Simulation summary

Crystal, Space group, Case, Theory, Remark, Result
orthorhombic SrO2(001) surface, No. 71, film thickness 9.7 Å, DFT-PBEsol, -, IP 3.43 eV
monoclinic SiTe, No. 5, "two-dimensional crystal, N = 3 layers", HSEsol, doubtful: this k-mesh is coarse for a metal, conduction band minimum below the vacuum level 3.59 eV